r²SCAN gives PtGe2 [Fm-3m] a shear modulus of 12 GPa and an E-modulus of 34 GPa.
r2SCAN+rVV10 predicts that PbPtTe [P213] has a shear modulus of 44 GPa and an E-modulus of 116 GPa.
r²SCAN gives Cu4BiP10 [R3m] a shear modulus of 52 GPa and an E-modulus of 131 GPa.
r²SCAN predicts that ErFe4Al8 [I4/mmm] has a shear modulus of 90 GPa and an E-modulus of 217 GPa.